Q: What does WC give for TiNiCo6 (space group P4/mmm) (P4/mmm order with 33% unlike pairs)?
A: The magnetic moment is 1.08 μB per atom.